Calculated properties

Q: What does HSE06+D3 give for BeSnF4 (P21/m, no. 11)?
A: The calculated band gap is 5.69 eV.

Q: What does r2SCAN+U give for KFeF5 (C2/c, no. 15)?
A: The volume is 14.5 Å³/atom.

Task: estimate the DFT-r2SCAN result for LaIrSe3 (Pnma, no. 62).
Answer: volume 22.5 Å³/atom

Q: What does r2SCAN+U give for VO (P2/c, no. 13)?
A: The density is 5.56 g/cm³ and the energy above competing phases is 32 meV/atom.
Experiment gives VO (rock-salt, Fm-3m) a density of 5.758 g/cm³ (287 K).

Task: estimate the DFT-r2SCAN result for K2ZnSiTe4 (C222).
Answer: formation energy -0.68 eV/atom

Q: What does r2SCAN+U give for VMoF6 (Fm-3m, no. 225)?
A: The magnetic moment is 0.12 μB/atom.

Q: What does DFT-r2SCAN give for KBePO4 (P31c, no. 159)?
A: The density is 2.76 g/cm³, the energy above competing phases is 11 meV/atom and the cohesive energy is 5.46 eV/atom.

Q: What does DFT-PBEsol give for ThUPdPt5 (P4/mmm, no. 123)?
A: The mean linear thermal expansion at 300 K in the full quasi-harmonic approximation by PBEsol is 10.1 10⁻⁶/K and the share of the other modes' expansion at 300 K that stiffening modes cancel, by PBEsol is 0.0 %.

Q: What does r2SCAN+rVV10 give for SbN (Pnma)?
A: The volume is 18.9 Å³/atom.

Q: What does r2SCAN+U give for Cs2CrI4Br (P4/mmm, no. 123)?
A: The formation energy is -1.19 eV/atom.

Q: What does harmonic phonons (r2SCAN+rVV10, with PBE+U's Born charges) give for RbMn2AlO6 (P-31m, no. 162)?
A: The lowest optical phonon at Γ (negative if imaginary) by r2SCAN is 43 cm⁻¹, the highest phonon at Γ without the LO shift by r2SCAN is 675 cm⁻¹, the lowest phonon among the waves that double the cell (negative if imaginary) by r2SCAN is 24 cm⁻¹, the most imaginary phonon (negative, or 0 if there is none) by r2SCAN is 0 cm⁻¹, the top of the phonon spectrum by r2SCAN is 715 cm⁻¹ and the mean phonon frequency by r2SCAN is 421 cm⁻¹.

Task: estimate the DFT-PBEsol result for LaCo4Tl4 (I4/m, no. 87).
Answer: calculated band gap 0.00 eV

Q: What does DFT-PBE give for NiZrF6 (Fm-3m, no. 225)?
A: The volume is 16.5 Å³/atom.

Q: What does r2SCAN+rVV10 give for celestite (SrSO4)?
A: The magnetic moment is 0.00 μB/atom.

Task: estimate the r2SCAN+rVV10 result for La2Os2I (P63/mmc, no. 194).
Answer: formation energy -0.67 eV/atom

Q: What does DFT-PBE give for YPtSi (Pnma) (no spin)?
A: The density is 9.18 g/cm³, the cohesive energy is 5.97 eV/atom and the states at Fermi level is 0.44 per eV per atom.

Task: estimate the r2SCAN, harmonic result for AlSbO4 (P2/c, no. 13).
Answer: lowest optical phonon at Γ (negative if imaginary) by r2SCAN 182 cm⁻¹, highest phonon at Γ without the LO shift by r2SCAN 807 cm⁻¹, lowest phonon among the waves that double the cell (negative if imaginary) by r2SCAN 111 cm⁻¹, most imaginary phonon (negative, or 0 if there is none) by r2SCAN 0 cm⁻¹, top of the phonon spectrum by r2SCAN 839 cm⁻¹ and mean phonon frequency by r2SCAN 455 cm⁻¹

Q: What does DFT-r2SCAN give for Zr2O(PO4)2 (I4/m)?
A: The magnetic moment is 0.00 μB/atom.

Q: What does DFT-HSE06 give for RbGeSi2As3 (Cmc21, no. 36)?
A: The calculated least direct gap is 1.62 eV.

Task: estimate the DD-r2SCANH with spin-orbit coupling result for Tl3ScF6 (Cc, no. 9).
Answer: excess of the least direct gap over the band gap by DD-r2SCANH 0.05 eV

Q: What does DFT-r2SCAN give for Co3Pt (I4/mmm, no. 139)?
A: The volume is 12.2 Å³/atom.

Task: estimate the DFT-PBE result for Co7PN (F-43m, no. 216).
Answer: volume 10.3 Å³/atom

Q: What does DFT-HSE06 give for Cu4SiAs3P5 (P-1, no. 2)?
A: The volume is 17.6 Å³/atom.

Q: What does DFT-r2SCAN give for ScAlGe (Cmcm, no. 63)?
A: The calculated band gap is 0.00 eV.